CsCu3CdF12 [R-3m]
functional: r²SCAN
ΔH_f: -2.0 eV atom⁻¹